## gas-phase dissociative electron attachment e⁻ + Al(C5Me5)Me2 → AlMe2⁻ + C5Me5
r²SCAN-D4//ωB97X-D3(BJ) results
remark: not checked against measurements
0 K thermochemical limit for the reaction: 2.30 eV

## the gas-phase dissociative ionization e⁻ + Zr(O)H → ZrO⁺ + H + 2 e⁻
B2GP-PLYP-D3(BJ)//ωB97X-D3(BJ) results
remark: not checked against measurements
0 K thermochemical limit for the reaction: 9.46 eV

## electron-impact dissociative attachment of ZrF4 gas forming ZrF3 and F⁻
B2GP-PLYP-D3(BJ)//ωB97X-D3(BJ) results
remark: not checked against measurements
0 K thermochemical limit for the reaction: 3.35 eV

## I⁻ + GaBr⁺ ion-pair channel of gas-phase GaBrI under electron impact
B2GP-PLYP-D3(BJ)//ωB97X-D3(BJ) results
remark: not checked against measurements
0 K thermochemical limit for the reaction: 7.62 eV

## dissociative electron ionisation of an isolated VO2Cl molecule into VOCl⁺, atomic oxygen and 2 outgoing electrons
PBE0-D3(BJ)//ωB97X-D3(BJ) results
remark: not checked against measurements
0 K thermochemical limit for the reaction: 13.88 eV

## the gas-phase dissociative ionization e⁻ + GaHCl2 → GaHCl + Cl⁺ + 2 e⁻
ωB97M-V//ωB97X-D3(BJ) results
remark: not checked against measurements
0 K thermochemical limit for the reaction: 17.31 eV

## the gas-phase ion-pair formation e⁻ + GaMe3(PH3) → GaMe2(PH3)⁺ + CH3⁻ + e⁻
CCSD(T)//ωB97X-D3(BJ) results
remark: not checked against measurements
0 K thermochemical limit for the reaction: 8.44 eV

## Hf(SH)3⁺ + SH⁻ channel in the electron-impact ion-pair dissociation of gas-phase Hf(SH)4
CCSD(T)//ωB97X-D3(BJ) results
remark: not checked against measurements
0 K thermochemical limit for the reaction: 8.85 eV

## the gas-phase dissociative ionization e⁻ + BMe2(OSiMe3) → BMe(OSiMe3) + CH3⁺ + 2 e⁻
PBE0-D3(BJ)//ωB97X-D3(BJ) results
remark: not checked against measurements
0 K thermochemical limit for the reaction: 14.18 eV

## gas-phase electron-impact dissociative ionization e + Ni(PF3)4 → Ni(PF3)3⁺ + PF3 + 2e
ωB97M-V//ωB97X-D3(BJ) results
remark: not checked against measurements; the double hybrid and the other functionals disagree
0 K thermochemical limit for the reaction: 9.22 eV

## dissociative attachment process e + AlClBr2 → Cl + AlBr2⁻ in the gas phase
PBE0-D3(BJ)//ωB97X-D3(BJ) results
remark: not checked against measurements
0 K thermochemical limit for the reaction: 2.37 eV

## gas-phase dissociative ionization e⁻ + MoCp2F → MoCp2 + F⁺ + 2 e⁻
ωB97M-V//ωB97X-D3(BJ) results
remark: not checked against measurements
0 K thermochemical limit for the reaction: 21.91 eV